[r²SCAN+U] InCrTaO6 [P42nm]: formation energy per atom = -2.42 eV atom⁻¹
[r²SCAN] monazite-type BiPO4: Bi 6s orbital occupancy per atom = 1.9, mean energy of the filled bismuth 6s states measured from the valence band edge = -7.85 eV, Bi 6p orbital occupancy per atom = 1.2, mean energy of the filled bismuth 6p states measured from the valence band edge = -4.34 eV, P 3p orbital occupancy per atom = 1.0, mean energy of the filled phosphorus 3p states measured from the valence band edge = -5.01 eV
[r²SCAN+rVV10] Pd2Bi3 [R-3c, #167]: absolute value of the nuclear quadrupole coupling constant of bismuth = 318 MHz, highest nuclear quadrupole resonance frequency of bismuth = 51.7 MHz
[r²SCAN] Na3LiZr2Se6 [C2/m, #12]: Bader partial charge averaged over Na sites = 0.86 e, Bader partial charge averaged over Li sites = 0.91 e, Bader partial charge averaged over Zr sites = 2.10 e, Bader partial charge averaged over Se sites = -1.28 e
[r²SCAN+rVV10] K4Pa3USe8 [R-3m, #166]: magnitude of the Pa spin magnetic moment with spin-orbit coupling = 1.25 μB, magnitude of the U spin magnetic moment with spin-orbit coupling = 2.52 μB
[r²SCAN] HfZn2Ge2 [Cmcm, #63]: electronic density of states N(EF) with SO coupling = 0.26 per eV per atom
[r²SCAN] AgZn6Al5 [C2/m, #12]: first-neighbor distance r(Zn–Al) = 2.72 Å, first-neighbor distance r(Ag–Zn) = 2.75 Å
[r²SCAN] NiPd4Pt [P2/m, #10]: first-neighbor distance r(Ni–Pd) = 2.66 Å, first-neighbor distance r(Pd–Pt) = 2.70 Å
[r²SCAN] FePt8Cu2 [C2/m, #12]: density of electronic states at εF = 0.78 per eV per atom
[r²SCAN] Sr2Pt4Sb3As [P-4m2, #115]: CIELAB lightness L* = 76, a* = -2, b* coordinate in CIELAB colour space = 16, C* (CIELAB color) = 16
[r²SCAN+rVV10 shifted to the HSE06 gap] Ga2Te2S [Cc, #9]: 589 nm refractive index along an indicatrix axis inclined at 29° to a = 3.03, n(589 nm) at 60° from c = 3.28, refractive index nb at 589 nm = 3.47
[r²SCAN] Y8As3PSe4 [R-3m, #166]: C_abs/V of a small sphere in water (400–700 nm) = 8.3 μm²/μm³, C_abs/V of a small sphere in water (700–1350 nm) = 27 μm²/μm³
[r²SCAN] Sc4SiC2Sb [P-6m2, #187]: V/N = 17.2 Å³ per atom
[r²SCAN] Li4ReO5 [P-1, #2]: magnetic moment at the Re site = 0.41 μB
[r²SCAN] PtZn5 [Cmmm, #65]: bare Drude plasma energy = 7.92 eV, minimum unscreened plasma energy over polarizations = 7.57 eV, ħω of the lowest plasmon = 14.29 eV, Q_LSP (−ε′/ε″) at 633 nm = 0.58, αs (opaque sample) = 24 %, luminous transmittance of a 10 nm thick film = 20 %
[r²SCAN] ScMgCoPt [F-43m]: V/N = 15.9 Å³ per atom
[r²SCAN+U] KCr4O8 [I4/m, #87]: EFG Vzz (K) = 2.93 ×10²¹ V/m², potassium electric field gradient (EFG) asymmetry parameter = 0.00, absolute value of the nuclear quadrupole coupling constant of potassium = 4.28 MHz, highest nuclear quadrupole resonance frequency of potassium = 2.14 MHz, EFG Vzz (Cr) = -4.20 ×10²¹ V/m², chromium electric field gradient (EFG) asymmetry parameter = 0.86
[r²SCAN] Y3Ni6Si2 [Im-3m, #229]: bulk modulus B0 = 129 GPa
[r²SCAN] ZrRhIrCu [Pmmm]: average interband ε₂ between 800 and 2500 nm = 24
[r²SCAN] GdCrON [Pca2_1, #29]: electron band mass = 1.80 mₑ
[r²SCAN] Ca2CoSn8 [P4/mmm, #123]: elastic shear modulus = 25.1 GPa, E = 64.9 GPa, Poisson's ratio = 0.29, D_calc = 6.70 g/cm3, bulk modulus = 52.2 GPa, elastic anisotropy index Aᵁ = 0.32
[r²SCAN+rVV10] C3H7O2N [P-1, #2]: EFG Vzz (N) = -7.37 ×10²¹ V/m², nitrogen electric field gradient (EFG) asymmetry parameter = 0.37, absolute value of the nuclear quadrupole coupling constant of nitrogen = 3.64 MHz, highest nuclear quadrupole resonance frequency of nitrogen = 3.07 MHz
[r²SCAN] RhPtAl2 [I4/mmm, #139] (remark: metallic, and in good metals electrons carry most of the heat): Pugh ratio (K/G) = 2.22, longitudinal speed of sound = 5.65 km s⁻¹, transverse speed of sound = 3.00 km s⁻¹, average elastic wave velocity vm = 3.35 km s⁻¹, Debye temperature TD = 416 K, minimum phonon thermal conductivity = 1.1 W/(m K)
[r²SCAN+U+rVV10] K4MnCl6 [Im-3m, #229]: average spin moment ms per Mn site including the moments it induces = 5 μB
[r²SCAN+rVV10] Ca5Sb2As2 [Cmce, #64]: mean Bader basin volume V_Bader of Ca = 15.0 Å^3, mean Bader basin volume V_Bader of Sb = 43.0 Å^3, mean Bader basin volume V_Bader of As = 43.0 Å^3
[r²SCAN] TiMoP [P-62m]: V/N = 14.3 Å³ per atom
[r²SCAN] Nb2CoPt [P4/mmm, #123]: C_abs/V of a small sphere in water (400–700 nm) = 12 μm²/μm³, C_abs/V of a small sphere in water (700–1350 nm) = 3.6 μm²/μm³
[r²SCAN+rVV10] UNI [P4/nmm, #129]: first-neighbor distance r(U–N) = 2.27 Å, first-neighbor distance r(U–I) = 3.39 Å
[r²SCAN+U] CrNbF6 [P-1, #2]: conduction-band effective mass 8° off the ac-plane normal = 3.7 mₑ, me* at 8° from [101] = 14 mₑ, me* at 7° from [10−1] = 47 mₑ
[r²SCAN] ordered Hf0.1875Zr0.8125 [Amm2, #38]: (ρλ)_max (worst transport axis) = 18.4 ×10⁻¹⁶ Ω m²
[r²SCAN+U+rVV10] Rb2MnBr6 [Fm-3m, #225]: EFG Vzz (Rb) = 0.00 ×10²¹ V/m², EFG Vzz (Mn) = 0.009 ×10²¹ V/m², manganese electric field gradient (EFG) asymmetry parameter = 0.00, absolute value of the nuclear quadrupole coupling constant of manganese = 0.073 MHz, highest nuclear quadrupole resonance frequency of manganese = 0.022 MHz, EFG Vzz (Br) = 41.0 ×10²¹ V/m²
[r²SCAN] La3ZnGa3 [C2/m, #12]: Js = 0.025 T, spin polarisation P(EF) = 37 %